Simulation summary

According to rVV10, CdGe2Br6 (space group P-3m1) has a G_VRH of 9.72 GPa, an E_VRH of 25.36 GPa, a c11 of 44.82 GPa, a c12 of 16.99 GPa and a c13 of 12.54 GPa. At the MACE-MPA-0 (machine-learned potential) level, Ge5Si9 (space group R3m) shows a G_VRH of 45.80 GPa, an E_VRH of 115.3 GPa, a c11 of 150.0 GPa, a c12 of 50.42 GPa, a c13 of 39.23 GPa and a c33 of 159.8 GPa. At the PET-OMat-S (machine-learned potential) level, GaInAsSb (space group R3m) shows a G_VRH of 26.20 GPa, an E_VRH of 66.03 GPa, a c11 of 86.51 GPa, a c12 of 30.12 GPa, a c13 of 21.33 GPa and a c33 of 94.56 GPa. At the PET-OMat-S+D3(BJ) (machine-learned potential) level, ordered InTe0.25Se0.5S0.25 (space group P3m1) shows a G_VRH of 13.31 GPa, an E_VRH of 34.49 GPa, a c11 of 59.82 GPa, a c12 of 22.14 GPa, a c13 of 14.13 GPa and a c33 of 39.64 GPa.